Relaxed structures from a DFT study of Ag on Si's site at the Lomer edge dislocation in Si (Fd-3m)

They can include metastable forms and reference structures, such as a clean host or a free molecule. Learned potentials proposed many of the starting structures, and made any amorphous part.

The defect in the dipole's cell (AgSi559, charge -1), relaxed in r2SCAN:
560
Lattice="19.118 -19.3038 -1.9265 19.1181 19.3038 1.9234 0 0 15.3992" pbc="T T T"
Si 17.856 -10.272 -0.075
Si 19.199 -17.256 -0.004
Si 21.217 -15.875 -0.003
Si 17.39 -15.848 -0.006
Si 19.648 -11.759 0.001
Si 23.501 -11.788 0.035
Si 15.947 -11.648 -0.036
Si 12.156 -11.545 -0.014
Si 21.604 -10.419 0.049
Si 25.447 -10.379 0.011
Si 10.215 -10.289 -0.008
Si 14.087 -10.28 -0.021
Si 8.287 -6.473 -0.005
Si 12.139 -6.467 -0.011
Si 15.878 -6.298 -0.023
Si 23.362 -6.169 0.013
Si 19.536 -6.106 0.036
Si 27.335 -6.035 0.005
Si 31.267 -6.034 0.001
Si 10.21 -5.241 -0.007
Si 6.499 -5.028 -0.004
Si 13.931 -5.028 -0.015
Si 17.601 -4.769 0.028
Si 25.265 -4.749 0.009
Si 33.331 -4.741 -0.001
Si 29.301 -4.574 0.003
Si 9.006 -1.249 -0.004
Si 11.387 -1.244 -0.004
Si 5.413 -0.77 -0.001
Si 14.966 -0.75 0
Si 1.54 -0.714 -0.002
Si 18.845 -0.703 0.01
Si 22.716 -0.667 0.01
Si 35.901 -0.67 -0.005
Si 26.658 -0.543 0.003
Si 31.958 -0.546 -0.003
Si 21.392 -4.758 0.072
Si 18.848 -18.599 1.921
Si 17.582 -14.493 1.92
Si 21.399 -14.508 1.925
Si 23.416 -13.173 1.949
Si 19.533 -13.12 1.923
Si 15.85 -12.975 1.892
Si 10.21 -9.008 1.917
Si 14.073 -9.001 1.908
Si 17.821 -8.959 1.876
Si 21.542 -8.95 1.924
Si 25.441 -8.935 1.933
Si 29.306 -8.925 1.928
Si 8.274 -7.749 1.919
Si 12.144 -7.745 1.913
Si 15.918 -7.616 1.899
Si 23.461 -7.569 1.936
Si 19.642 -7.506 1.91
Si 27.367 -7.483 1.93
Si 10.202 -3.994 1.918
Si 6.588 -3.727 1.921
Si 13.822 -3.718 1.91
Si 17.366 -3.418 1.932
Si 25.154 -3.34 1.933
Si 33.459 -3.343 1.923
Si 29.306 -3.11 1.927
Si 8.51 -2.484 1.919
Si 11.892 -2.481 1.917
Si 4.99 -2.104 1.923
Si 15.391 -2.063 1.937
Si 19.199 -2.039 1.941
Si 35.567 -2.024 1.92
Si 27.05 -1.895 1.929
Si 31.563 -1.896 1.923
Si 7.941 1.889 1.925
Si 12.442 1.902 1.925
Si 3.94 2.014 1.925
Si 16.447 2.028 1.928
Si 20.308 2.061 1.93
Si 24.105 2.102 1.931
Si 34.521 2.096 1.918
Si 27.626 2.481 1.921
Si 31.005 2.48 1.918
Si 10.192 3.114 1.927
Si 6.047 3.334 1.928
Si 14.34 3.347 1.927
Si 18.29 3.442 1.928
Si 22.119 3.465 1.929
Si 25.703 3.725 1.924
Si 32.928 3.724 1.913
Si 29.317 3.995 1.919
Si 8.257 7.482 1.932
Si 12.129 7.486 1.928
Si 16.037 7.573 1.927
Si 19.883 7.566 1.926
Si 23.622 7.626 1.923
Si 27.396 7.751 1.92
Si 10.191 8.927 1.93
Si 14.056 8.936 1.927
Si 17.957 8.958 1.926
Si 21.729 8.985 1.923
Si 25.468 9.01 1.921
Si 23.687 12.992 1.921
Si 16.108 13.137 1.925
Si 19.977 13.108 1.923
Si 18.111 14.495 1.923
Si 21.932 14.484 1.922
Si 21.24 -3.391 1.967
Si 23.071 -1.985 1.957
Si 19.197 -17.256 3.846
Si 21.216 -15.877 3.848
Si 17.388 -15.848 3.844
Si 15.909 -11.673 3.825
Si 19.632 -11.741 3.841
Si 12.139 -11.552 3.839
Si 10.205 -10.289 3.842
Si 14.063 -10.288 3.832
Si 17.796 -10.306 3.802
Si 8.282 -6.474 3.844
Si 12.128 -6.47 3.838
Si 15.84 -6.305 3.829
Si 10.204 -5.241 3.842
Si 6.496 -5.029 3.845
Si 13.911 -5.019 3.835
Si 17.585 -4.802 3.838
Si 33.333 -4.741 3.848
Si 9.006 -1.251 3.844
Si 11.388 -1.245 3.842
Si 5.414 -0.771 3.849
Si 1.54 -0.715 3.848
Si 35.901 -0.671 3.845
Si 31.958 -0.546 3.847
Si 7.55 0.539 3.85
Si 3.606 0.66 3.849
Si 34.094 0.763 3.843
Si 28.122 1.247 3.847
Si 30.504 1.247 3.843
Si 33.035 5.037 3.828
Si 29.325 5.244 3.842
Si 23.687 6.314 3.849
Si 27.401 6.475 3.845
Si 31.248 6.48 3.835
Si 21.728 10.321 3.848
Si 25.466 10.295 3.845
Si 19.881 11.74 3.848
Si 23.619 11.679 3.846
Si 22.12 15.84 3.847
Si 18.291 15.866 3.848
Si 20.31 17.246 3.846
Si 23.465 -11.737 3.853
Si 25.443 -10.369 3.857
Si 21.55 -10.339 3.851
Si 19.534 -6.193 3.852
Si 23.388 -6.166 3.863
Si 27.342 -6.034 3.856
Si 31.269 -6.034 3.851
Si 21.391 -4.796 3.869
Si 25.279 -4.738 3.86
Si 29.305 -4.572 3.853
Si 14.957 -0.741 3.854
Si 18.846 -0.696 3.859
Si 22.73 -0.64 3.874
Si 26.662 -0.541 3.855
Si 12.829 0.559 3.854
Si 16.779 0.678 3.855
Si 20.656 0.723 3.86
Si 24.537 0.785 3.867
Si 10.191 4.576 3.852
Si 6.183 4.715 3.866
Si 14.216 4.745 3.852
Si 18.112 4.814 3.852
Si 21.932 4.822 3.853
Si 25.615 5.026 3.85
Si 8.231 6.034 3.857
Si 12.154 6.039 3.853
Si 16.109 6.171 3.852
Si 19.978 6.2 3.851
Si 17.955 10.349 3.85
Si 14.054 10.372 3.852
Si 16.036 11.734 3.85
Si 12.126 11.821 3.853
Si 15.83 -12.993 5.749
Si 17.791 -8.982 5.737
Si 18.847 -18.602 5.769
Si 17.581 -14.489 5.766
Si 21.394 -14.501 5.769
Si 19.532 -13.108 5.766
Si 23.391 -13.134 5.78
Si 10.204 -9.009 5.767
Si 14.061 -9.006 5.76
Si 21.545 -8.958 5.787
Si 25.439 -8.935 5.784
Si 29.304 -8.925 5.779
Si 8.27 -7.748 5.77
Si 12.136 -7.744 5.764
Si 15.903 -7.617 5.755
Si 19.629 -7.552 5.767
Si 23.46 -7.568 5.789
Si 27.366 -7.482 5.782
Si 10.199 -3.995 5.768
Si 6.586 -3.728 5.77
Si 13.81 -3.718 5.762
Si 17.383 -3.452 5.763
Si 21.211 -3.432 5.796
Si 25.154 -3.341 5.786
Si 33.458 -3.344 5.773
Si 29.305 -3.111 5.778
Si 8.508 -2.484 5.768
Si 11.885 -2.477 5.768
Si 4.989 -2.106 5.772
Si 15.396 -2.083 5.768
Si 19.194 -2.045 5.782
Si 23.05 -2.014 5.788
Si 35.566 -2.025 5.77
Si 27.049 -1.894 5.781
Si 31.562 -1.897 5.773
Si 7.945 1.884 5.78
Si 12.431 1.911 5.773
Si 3.94 2.012 5.776
Si 16.448 2.032 5.778
Si 20.308 2.066 5.781
Si 24.108 2.11 5.79
Si 34.519 2.096 5.768
Si 27.626 2.482 5.772
Si 31.006 2.483 5.764
Si 10.188 3.118 5.777
Si 6.051 3.326 5.786
Si 14.338 3.348 5.777
Si 18.289 3.446 5.778
Si 22.12 3.469 5.781
Si 25.707 3.731 5.782
Si 32.93 3.728 5.754
Si 29.317 3.997 5.768
Si 8.252 7.484 5.781
Si 12.126 7.487 5.778
Si 16.035 7.574 5.777
Si 19.881 7.566 5.776
Si 23.618 7.626 5.774
Si 27.39 7.75 5.769
Si 10.188 8.929 5.78
Si 14.054 8.937 5.777
Si 17.955 8.958 5.776
Si 21.727 8.986 5.773
Si 25.464 9.011 5.771
Si 23.685 12.991 5.77
Si 16.108 13.136 5.775
Si 19.977 13.107 5.773
Si 18.111 14.495 5.773
Si 21.931 14.483 5.771
Si 19.198 -17.258 7.691
Si 17.389 -15.852 7.688
Si 21.217 -15.879 7.69
Si 15.894 -11.686 7.674
Si 19.627 -11.745 7.693
Si 23.458 -11.734 7.709
Si 12.133 -11.554 7.69
Si 25.437 -10.368 7.711
Si 10.202 -10.289 7.694
Si 14.056 -10.291 7.685
Si 17.781 -10.324 7.658
Si 21.54 -10.337 7.724
Si 8.279 -6.474 7.695
Si 12.122 -6.469 7.69
Si 15.828 -6.305 7.682
Si 19.517 -6.197 7.683
Si 23.38 -6.171 7.719
Si 27.336 -6.036 7.709
Si 31.266 -6.035 7.702
Si 10.199 -5.239 7.693
Si 6.493 -5.028 7.696
Si 13.902 -5.017 7.689
Si 17.572 -4.801 7.688
Si 21.379 -4.807 7.722
Si 25.272 -4.742 7.712
Si 33.33 -4.741 7.699
Si 29.301 -4.573 7.704
Si 9.005 -1.256 7.695
Si 11.384 -1.243 7.693
Si 5.414 -0.774 7.698
Si 1.539 -0.717 7.697
Si 14.948 -0.734 7.679
Si 18.845 -0.703 7.706
Si 22.709 -0.671 7.717
Si 35.899 -0.672 7.693
Si 26.657 -0.545 7.708
Si 31.955 -0.547 7.697
Si 7.552 0.532 7.7
Si 12.824 0.562 7.69
Si 3.605 0.656 7.697
Si 16.777 0.676 7.7
Si 20.652 0.718 7.704
Si 24.52 0.763 7.713
Si 34.091 0.761 7.692
Si 28.117 1.245 7.697
Si 30.501 1.245 7.688
Si 10.187 4.577 7.703
Si 6.166 4.738 7.703
Si 14.213 4.745 7.702
Si 18.111 4.815 7.703
Si 21.93 4.824 7.704
Si 25.615 5.032 7.703
Si 33.021 5.023 7.682
Si 29.319 5.242 7.693
Si 8.226 6.038 7.706
Si 12.151 6.04 7.703
Si 16.107 6.172 7.702
Si 19.976 6.201 7.702
Si 23.684 6.315 7.7
Si 27.4 6.478 7.697
Si 31.24 6.475 7.687
Si 17.954 10.349 7.7
Si 21.726 10.321 7.698
Si 25.463 10.295 7.696
Si 14.053 10.372 7.702
Si 16.034 11.734 7.7
Si 19.879 11.741 7.698
Si 23.617 11.679 7.696
Si 12.124 11.822 7.703
Si 22.119 15.839 7.696
Si 18.29 15.865 7.697
Si 20.309 17.244 7.696
Si 18.847 -18.599 9.619
Si 17.58 -14.5 9.611
Si 21.399 -14.513 9.613
Si 23.404 -13.159 9.618
Si 19.534 -13.128 9.608
Si 15.821 -13.012 9.591
Si 10.202 -9.009 9.619
Si 14.057 -9.006 9.61
Si 17.778 -8.99 9.576
Si 25.428 -8.935 9.639
Si 29.299 -8.925 9.63
Si 8.268 -7.748 9.621
Si 12.133 -7.744 9.616
Si 15.897 -7.616 9.607
Si 23.442 -7.573 9.647
Si 19.593 -7.535 9.613
Si 27.357 -7.485 9.634
Si 10.196 -3.996 9.62
Si 6.584 -3.728 9.622
Si 13.808 -3.713 9.614
Si 17.335 -3.396 9.577
Si 25.138 -3.353 9.644
Si 33.455 -3.343 9.623
Si 29.297 -3.114 9.63
Si 8.506 -2.485 9.621
Si 11.881 -2.478 9.618
Si 4.988 -2.105 9.623
Si 15.366 -2.05 9.597
Si 19.187 -2.048 9.632
Si 23.028 -2.035 9.646
Si 35.564 -2.024 9.62
Si 27.038 -1.901 9.634
Si 31.557 -1.897 9.624
Si 7.943 1.887 9.621
Si 12.441 1.902 9.623
Si 3.94 2.011 9.62
Si 16.446 2.028 9.626
Si 20.307 2.06 9.63
Si 24.104 2.104 9.632
Si 34.519 2.093 9.615
Si 27.626 2.482 9.623
Si 30.999 2.474 9.614
Si 10.191 3.113 9.626
Si 6.049 3.331 9.621
Si 14.339 3.347 9.626
Si 18.288 3.442 9.626
Si 22.117 3.466 9.628
Si 25.703 3.725 9.625
Si 32.921 3.715 9.604
Si 29.317 3.996 9.62
Si 8.247 7.486 9.632
Si 12.124 7.487 9.628
Si 16.033 7.573 9.627
Si 19.879 7.567 9.626
Si 23.616 7.627 9.624
Si 27.388 7.752 9.622
Si 10.185 8.929 9.631
Si 14.052 8.937 9.627
Si 17.953 8.958 9.626
Si 21.725 8.986 9.624
Si 25.462 9.012 9.621
Si 23.683 12.991 9.621
Si 16.106 13.137 9.625
Si 19.975 13.107 9.623
Si 18.109 14.495 9.623
Si 21.929 14.484 9.622
Si 21.519 -8.951 9.663
Si 21.186 -3.465 9.667
Si 19.199 -17.256 11.544
Si 21.217 -15.876 11.543
Si 17.389 -15.849 11.541
Si 19.64 -11.77 11.528
Si 23.471 -11.764 11.538
Si 15.887 -11.707 11.513
Si 12.143 -11.548 11.543
Si 17.783 -10.366 11.472
Si 10.207 -10.288 11.545
Si 14.071 -10.285 11.539
Si 8.276 -6.475 11.547
Si 12.117 -6.469 11.542
Si 15.825 -6.292 11.527
Si 19.342 -6.15 11.485
Si 10.195 -5.24 11.546
Si 6.492 -5.028 11.548
Si 13.893 -5.016 11.539
Si 17.509 -4.72 11.49
Si 33.326 -4.742 11.549
Si 9.004 -1.25 11.545
Si 11.386 -1.244 11.545
Si 5.412 -0.771 11.547
Si 1.539 -0.715 11.547
Si 14.965 -0.748 11.547
Si 35.9 -0.671 11.544
Si 31.956 -0.547 11.547
Si 7.548 0.539 11.548
Si 12.834 0.553 11.549
Si 3.604 0.661 11.547
Si 34.092 0.763 11.542
Si 28.119 1.245 11.547
Si 30.502 1.246 11.544
Si 6.175 4.724 11.544
Si 25.614 5.028 11.549
Si 33.012 5.012 11.529
Si 29.321 5.244 11.545
Si 23.684 6.314 11.549
Si 27.399 6.476 11.546
Si 31.243 6.478 11.541
Si 21.725 10.321 11.549
Si 25.461 10.295 11.546
Si 19.878 11.741 11.549
Si 23.616 11.68 11.547
Si 22.117 15.839 11.547
Si 18.288 15.865 11.548
Si 20.307 17.245 11.546
Si 21.564 -10.382 11.57
Si 25.433 -10.374 11.561
Si 23.334 -6.196 11.59
Si 27.32 -6.04 11.561
Si 31.26 -6.035 11.552
Si 21.307 -4.861 11.605
Si 25.239 -4.76 11.57
Si 29.29 -4.577 11.555
Si 18.842 -0.704 11.557
Si 22.713 -0.667 11.561
Si 26.657 -0.543 11.555
Si 16.78 0.676 11.551
Si 20.651 0.715 11.554
Si 24.522 0.766 11.555
Si 10.189 4.575 11.552
Si 14.214 4.744 11.552
Si 18.111 4.812 11.552
Si 21.93 4.822 11.553
Si 8.227 6.035 11.554
Si 12.152 6.038 11.553
Si 16.108 6.17 11.552
Si 19.976 6.199 11.551
Si 17.953 10.349 11.551
Si 14.05 10.372 11.552
Si 16.032 11.734 11.551
Si 12.12 11.821 11.554
Si 17.872 -9.007 13.329
Si 16.002 -7.607 13.441
Si 18.848 -18.598 13.47
Si 17.584 -14.494 13.466
Si 21.398 -14.508 13.47
Si 19.535 -13.117 13.467
Si 23.4 -13.149 13.478
Si 15.841 -12.989 13.458
Si 21.529 -9.105 13.54
Si 10.227 -9.006 13.468
Si 14.122 -8.988 13.457
Si 25.418 -8.937 13.49
Si 29.3 -8.925 13.478
Si 8.284 -7.75 13.471
Si 12.171 -7.745 13.465
Si 23.391 -7.615 13.508
Ag 19.74 -7.481 13.454
Si 27.355 -7.49 13.484
Si 10.198 -3.993 13.47
Si 6.586 -3.726 13.471
Si 13.811 -3.717 13.467
Si 17.375 -3.444 13.478
Si 21.192 -3.447 13.506
Si 25.141 -3.346 13.485
Si 33.456 -3.343 13.473
Si 29.299 -3.112 13.477
Si 8.507 -2.481 13.47
Si 11.886 -2.478 13.47
Si 4.988 -2.103 13.473
Si 15.396 -2.081 13.473
Si 19.189 -2.045 13.483
Si 23.033 -2.027 13.482
Si 35.565 -2.023 13.47
Si 27.04 -1.899 13.479
Si 31.559 -1.897 13.473
Si 7.941 1.889 13.473
Si 12.442 1.901 13.475
Si 3.939 2.013 13.472
Si 16.448 2.028 13.477
Si 20.307 2.059 13.479
Si 24.104 2.103 13.479
Si 34.52 2.095 13.467
Si 27.626 2.482 13.472
Si 31.004 2.479 13.469
Si 10.191 3.113 13.476
Si 6.046 3.334 13.474
Si 14.34 3.346 13.476
Si 18.29 3.442 13.477
Si 22.117 3.465 13.477
Si 25.703 3.725 13.474
Si 32.928 3.723 13.464
Si 29.317 3.996 13.469
Si 8.247 7.485 13.48
Si 12.125 7.486 13.478
Si 16.035 7.573 13.477
Si 19.88 7.566 13.476
Si 23.619 7.626 13.474
Si 27.391 7.751 13.471
Si 10.185 8.927 13.48
Si 14.053 8.936 13.477
Si 17.955 8.958 13.476
Si 21.727 8.985 13.473
Si 25.464 9.011 13.472
Si 23.682 12.991 13.472
Si 16.104 13.137 13.475
Si 19.974 13.108 13.473
Si 18.108 14.495 13.473
Si 21.928 14.484 13.472
Si 7.549 0.539 15.399
Si 12.836 0.553 15.399
Si 3.605 0.661 15.398
Si 16.781 0.675 15.402
Si 20.654 0.716 15.406
Si 24.523 0.767 15.403
Si 34.094 0.763 15.393
Si 28.12 1.245 15.396
Si 30.503 1.246 15.394
Si 10.19 4.575 15.401
Si 6.17 4.73 15.401
Si 14.215 4.744 15.401
Si 18.112 4.812 15.402
Si 21.931 4.821 15.402
Si 25.615 5.027 15.398
Si 33.028 5.027 15.388
Si 29.323 5.243 15.394
Si 8.228 6.035 15.404
Si 12.153 6.038 15.402
Si 16.108 6.17 15.401
Si 19.978 6.198 15.401
Si 23.686 6.313 15.398
Si 27.4 6.475 15.395
Si 31.246 6.477 15.389
Si 17.956 10.349 15.4
Si 21.73 10.321 15.398
Si 25.472 10.295 15.396
Si 14.053 10.372 15.402
Si 16.035 11.734 15.4
Si 19.882 11.74 15.398
Si 23.623 11.678 15.396
Si 12.122 11.82 15.403
Si 22.118 15.841 15.397
Si 18.289 15.866 15.397
Si 20.308 17.246 15.396
